Calculated properties

formula	symmetry	theory	result
FeBr₂·4H₂O	P2₁/c, no. 14	r²SCAN+U+rVV10 shifted to the HSE06 gap	refractive index along the b axis at 589 nm 1.66; refractive index nc at 589 nm 1.70; n(589 nm) for E ⊥ bc 1.74
Na₂MnNp₂S₆	C2/m, no. 12	r²SCAN shifted to the HSE06 gap	refractive index along c* at a wavelength of 589 nm 2.27; principal refractive index at 589 nm (45° from b) 2.86; real part of the refractive index at 589 nm with the electric field 45° off the a axis 3.42
wurtz-stannite Cu₂CdSiSe₄	-	r²SCAN shifted to the HSE06 gap	refractive index na at 589 nm 2.86; refractive index along the b axis at 589 nm 2.97; refractive index nc at 589 nm 3.00
C₂₆H₄₀O₂	P1̄, no. 2	r²SCAN+rVV10 shifted to the HSE06 gap	principal refractive index at 589 nm (41° from b) 1.59; real part of the refractive index at 589 nm with the electric field 45° off the a axis 1.81; refractive index (589 nm, 37° from c) 1.86
CuCrTiS4	Cm	r²SCAN shifted to the HSE06 gap	real part of the refractive index at 589 nm with the electric field 28° off the a axis 2.92; refractive index (589 nm, 56° from c) 3.20; refractive index along the b axis at 589 nm 3.16
CsTiI₃	C2/c, no. 15	r²SCAN+U+rVV10 shifted to the HSE06 gap	real part of the refractive index at 589 nm with the electric field 16° off the a axis 2.06; refractive index along the b axis at 589 nm 2.07; refractive index (589 nm, 15° from c) 2.11
beta-MgC₂O₄·2H₂O	Fddd, no. 70	r²SCAN+rVV10 shifted to the HSE06 gap	refractive index na at 589 nm 1.66; refractive index along the b axis at 589 nm 1.41; refractive index nc at 589 nm 1.54
Rb2LiVS4	Fddd	r²SCAN+rVV10 shifted to the HSE06 gap	refractive index na at 589 nm 2.38; refractive index along the b axis at 589 nm 2.27; refractive index nc at 589 nm 2.24
RaAl(BO3)F2	P-62c	r²SCAN shifted to the HSE06 gap	ordinary refractive index at 589 nm 1.65; refractive index nc at 589 nm 1.61
C₁₂H₂₂N₆O₁₀	P1̄, no. 2	r²SCAN+rVV10 shifted to the HSE06 gap	principal refractive index at 589 nm (22° from b) 1.54; real part of the refractive index at 589 nm with the electric field 34° off the a axis 1.68; refractive index (589 nm, 21° from c) 1.78
Sr₂BiScO₆	R3̄, no. 148	r²SCAN shifted to the HSE06 gap	ordinary refractive index at 589 nm 2.08; refractive index nc at 589 nm 2.05
C30H22N2	P-1	r²SCAN+rVV10 shifted to the HSE06 gap	principal refractive index at 589 nm (20° from b) 1.72; refractive index (589 nm, 40° from c) 2.08; real part of the refractive index at 589 nm with the electric field 42° off the a axis 2.52
Rb₂KGaSb₂	Ibam, no. 72	r²SCAN+rVV10 shifted to the HSE06 gap	refractive index na at 589 nm 3.31; refractive index along the b axis at 589 nm 2.93; refractive index nc at 589 nm 3.43
C14H8CdN4O4	P21/c	r²SCAN+rVV10 shifted to the HSE06 gap	real part of the refractive index at 589 nm with the electric field 38° off the a axis 1.68; refractive index (589 nm, 28° from c) 1.94; refractive index along the b axis at 589 nm 1.97
Ba4BiScTi4O15	Cmmm	r²SCAN shifted to the HSE06 gap	refractive index na at 589 nm 2.43; refractive index along the b axis at 589 nm 2.45; refractive index nc at 589 nm 2.44
Ba₂InSbTe₅	Pnma, no. 62	r²SCAN+rVV10 shifted to the HSE06 gap	refractive index na at 589 nm 3.85; refractive index along the b axis at 589 nm 4.35; refractive index nc at 589 nm 3.51
Sr₃PoSe₂	P3̄m1, no. 164	r²SCAN+rVV10 shifted to the HSE06 gap	ordinary refractive index at 589 nm 2.51; refractive index nc at 589 nm 2.49
Cs₃PmNb₂O₈	P3̄m1, no. 164	r²SCAN shifted to the HSE06 gap	ordinary refractive index at 589 nm 1.82; refractive index nc at 589 nm 1.85
Tl₂TbBiSe₄	P2/m, no. 10	r²SCAN+rVV10 shifted to the HSE06 gap	real part of the refractive index at 589 nm with the electric field 8° off the a axis 3.95; refractive index at 589 nm nearly normal to the ab plane 4.17; refractive index along the b axis at 589 nm 4.17
Cs₃Al₂As₃	P2₁/m, no. 11	r²SCAN+rVV10 shifted to the HSE06 gap	refractive index at 589 nm nearly parallel to a* 2.82; refractive index (589 nm, 5° from c) 2.99; refractive index along the b axis at 589 nm 3.12
DyHBr₂	R3m, no. 160	r²SCAN+rVV10 shifted to the HSE06 gap	ordinary refractive index at 589 nm 2.18; refractive index nc at 589 nm 2.09
Ca₂ZnSb₂	Cmc2₁, no. 36	r²SCAN+rVV10 shifted to the HSE06 gap	refractive index na at 589 nm 4.19; refractive index along the b axis at 589 nm 4.12; refractive index nc at 589 nm 3.93
Cs₃WCl₇	P4/mbm, no. 127	r²SCAN+U+rVV10 shifted to the HSE06 gap	ordinary refractive index at 589 nm 1.89; refractive index nc at 589 nm 1.93
Rb₃Tl₂I₅	C2/m, no. 12	r²SCAN shifted to the HSE06 gap with spin–orbit coupling	refractive index at 589 nm nearly normal to the ab plane 2.04; real part of the refractive index at 589 nm with the electric field 5° off the a axis 2.07; refractive index along the b axis at 589 nm 2.09